First-principles data

[MACE-MPA-0 (machine-learned potential)] Na2LaTlI6 (sodium lanthanum thallium iodide) in No. 146, neutral sodium-site vacancy (site 2 of 2), 30-atom cell, from the pure elements: formation enthalpy = 2.26 eV
[PBEsol] Ca2La4As3N2 in No. 139, neutral lanthanum-site vacancy, 33-atom cell, from the pure elements: formation enthalpy = 2.44 eV
[r²SCAN+SOC] La2AgZn4Ge3 (lanthanum silver zinc germanide) in No. 115, neutral zinc-site vacancy (site 1 of 3), 30-atom cell, from the pure elements (remark: doubtful: it includes the strain energy of another functional's geometry): formation enthalpy = 0.46 eV
[PBEsol] Cd2In2O5 (cadmium indium oxide) in No. 160, neutral oxygen-site vacancy (site 4 of 5), 36-atom cell, from the pure elements: formation enthalpy = 2.47 eV
[r2SCAN] intermetallic Co2Ga2Sn in No. 164, neutral gallium-site vacancy, 30-atom cell, from the pure elements (remark: doubtful: it includes the strain energy of another functional's geometry): formation enthalpy = 2.13 eV
[HSE06] Ra2ScWO6 (radium scandium tungsten oxide) in No. 225, neutral tungsten-on-scandium antisite, 40-atom cell, from the pure elements (remark: doubtful: it includes the strain energy of another functional's geometry): formation enthalpy = 6.37 eV
[r²SCAN+D3(BJ)] ordered PtSSe0.5Te0.5 in No. 8, neutral selenium-site vacancy (site 1 of 2), 36-atom cell, from the pure elements: formation enthalpy = 1.98 eV
[AM05] KInP (potassium indium phosphide) in No. 12, neutral interstitial lithium atom, 36-atom cell, from the pure elements (remark: doubtful: it includes the strain energy of another functional's geometry): formation enthalpy = 0.79 eV
[HSE06] intermetallic Sc2Ni3Sn2 in No. 160, neutral nickel-site vacancy (8-fold site), 28-atom cell, from the pure elements (remark: doubtful: it includes the strain energy of another functional's geometry): formation enthalpy = 1.10 eV
[LDA] ScIn2Hf4N7 in C2/m, neutral Hf vacancy (site 1 of 2), 28-atom cell, from the pure elements (remark: doubtful: it includes the strain energy of another functional's geometry): formation enthalpy = 3.27 eV
[r2SCAN] half-Heusler YbPtSb, neutral platinum-on-ytterbium antisite, 24-atom cell, from the pure elements (remark: doubtful): formation enthalpy = 3.53 eV
[optB88-vdW] Ca2ZrPt3Ge4 (calcium zirconium platinum germanide) in No. 115, neutral platinum-site vacancy (5-fold site), 30-atom cell, from the pure elements (remark: doubtful: it includes the strain energy of another functional's geometry): formation enthalpy = 1.31 eV
[r²SCAN+rVV10] MgPb2S3 in Immm, neutral Pb vacancy, 30-atom cell, from the pure elements: formation enthalpy = 2.32 eV
[r2SCAN] intermetallic CoAgCu6 in No. 123, neutral cobalt-site vacancy, 32-atom cell, from the pure elements: formation enthalpy = 0.97 eV
[HSE06] Ga7As2Sb5 in No. 119, neutral gallium-site vacancy (site 3 of 4), 28-atom cell, from the pure elements (remark: doubtful: it includes the strain energy of another functional's geometry): formation enthalpy = 3.33 eV
[PET-MAD-S 1.6 (machine-learned potential)] Sr2MgPd4Sb3 (strontium magnesium palladium antimonide) in No. 115, neutral antimony-site vacancy (4-fold site), 30-atom cell, from the pure elements (remark: doubtful: the cell's symmetry or starting geometry may have kept it from a lower structure): formation enthalpy = 3.51 eV
[PBEsol] ordered Zr0.75Ti0.25Sb0.5As0.5 in No. 156, neutral titanium-on-antimony antisite (next to 3 Ti and 3 Zr), 32-atom cell, from the pure elements: formation enthalpy = 3.64 eV
[PBEsol] BaPd2Ag4 in I4/mmm, neutral Pd vacancy, 28-atom cell, from the pure elements: formation enthalpy = 1.68 eV
[PBEsol] MnCr2TeO8 in Cmmm, neutral Mn-on-Cr antisite, 24-atom cell, from the pure elements (remark: not the ground state): formation enthalpy = 0.74 eV
[r²SCAN+rVV10] intermetallic MoNi8 in No. 139, neutral nickel-site vacancy (next to 2 Mo and 10 Ni), 27-atom cell, Mo-rich (remark: doubtful: it includes the strain energy of another functional's geometry): formation enthalpy = 1.72 eV
[PET-MAD-S 1.6 (machine-learned potential)] ordered GeS0.375Se0.125Te0.5 in No. 1, neutral interstitial fluorine atom, 32-atom cell, from the pure elements (remark: doubtful: it relaxed to a cell whose proportions differ from the given one's by over 8%): formation enthalpy = -2.95 eV
[vdW-DF2] intermetallic BaPt3Cu2 in No. 191, neutral interstitial hydrogen atom, 36-atom cell, from the pure elements (remark: doubtful: it includes the strain energy of another functional's geometry): formation enthalpy = 0.79 eV
[rMS-RPBEl] intermetallic Mg14YSn in No. 187, neutral tin-on-magnesium antisite (next to 12 Mg), 32-atom cell, from the pure elements (remark: doubtful: it includes the strain energy of another functional's geometry): formation enthalpy = -0.42 eV
[PET-OMat-S (machine-learned potential)] intermetallic LiTaIrAl in No. 216, neutral tantalum-on-lithium antisite, 32-atom cell, from the pure elements: formation enthalpy = 1.98 eV